DFT results

formula	space group	case	theory	remark	result
Y4AsP2Se	P2/m	-	PET-OMat-S (machine-learned potential)	-	volume 24 Å³ per atom
TiAg2Rb2Se4	C222	-	AM05	-	formation energy -1.0 eV per atom
CuPd2Fe	P4/mmm	-0.75% uniaxial strain along [001]	r2SCAN meta-GGA	-	density of states within about 0.2 eV of the Fermi level 0.582 states/eV per atom; mean Fermi velocity 4.940 10⁵ m/s; spin polarisation near the Fermi level -57.97 %; largest spin moment on one atom 3.370 μB
Ga6Cu2ZnTi3	C2/m	-	DFT (PBEsol)	-	bulk modulus 128 GPa
Pb2SnSe2Te	P3m1	-	DFT (PBEsol)	-	volume 29 Å³ per atom
SrThCl6	R-3	-	MS0	-	volume 33 Å³ per atom
Sn3Ge11	R3m	-	HSE06 hybrid DFT	-	calculated band gap 0.0 eV
K2SnNbO6	Fm-3m	-	r2SCAN meta-GGA	-	formation energy -2.1 eV per atom
NiHfGe	P63mc	-	r2SCAN meta-GGA	-	density 11.06 g/cm³; mean distance to the nearest neighbour 2.488 Å; lattice constant a 4.071 Å; lattice constant c 6.481 Å; mean distance from the Hf site to its 14 nearest neighbours 2.926 Å
AlBPSb	P3m1	+1% biaxial strain in the (0001) plane	DFT (PBEsol)	-	calculated smallest direct gap 0.993 eV
ZnCu2GeTe3S	Cm	+2.4% uniaxial strain along [010]	PET-OMAD-S (machine-learned potential)	without LO-TO splitting	highest zone-center phonon 303 cm⁻¹
RhScLiSb	F-43m	-	DFT (PBEsol)	doubtful	mean electronic relative permittivity 17.74; long-wavelength refractive index (mean over directions) 4.212
MgHgS2	R3m	at 2 GPa	DFT (PBEsol)	-	calculated smallest direct gap 0.767 eV
KHBr2	R-3m	-	DFT (PBEsol)	-	static dielectric constant 7
Zn5S2Se2Te	R3m	+3% biaxial strain in the (10-10) plane	r2SCAN meta-GGA	-	energy relative to the unstrained cell 14.75 meV/atom; mean in-plane stress, positive in tension 3.393 GPa
Al2GaP3	P3m1	-	DFT (PBEsol)	-	volume 20 Å³ per atom